Computed values

| Compound | System | Theory | Change in the cell's dipole moment on adsorption (positive if its positive end points outward) [e Å] | Change in work function on adsorption [eV] | Zero-point correction to the adsorption energy [eV] | Harmonic entropy of adsorption (250 °C, 1 bar) [J/(mol K)] |
|---|---|---|---|---|---|---|
| W-terminated WC(0001), bare | tricarbonyl(2,3-dimethylbutadiene)ruthenium adsorbed, 0.88 nm² cell | r2SCAN+rVV10 | 0.62 | -1.29 | -0.03 | -264 |